crystal	space group	method	result
Sn₃BrF₅	P2₁/c	r²SCAN shifted to the HSE06 gap	onset of direct absorption at 1 per μm 3.97 eV; computed onset above band gap 0.01 eV; onset of direct absorption at 10 per μm 4.26 eV; direct absorption at 589 nm 0.00 per μm; efficiency of an ideal solar cell 0.5 μm thick by direct absorption 0.0 %
magnesium tin telluride MgSn₂Te₃	Fddd	r²SCAN+rVV10 shifted to the HSE06 gap	refractive index at long wavelengths 4.75; electronic permittivity 22.6; refractive index at 589 nm 4.72; birefringence at long wavelengths 0.153; birefringence at 589 nm 1.119; onset of direct absorption at 1 per μm 1.08 eV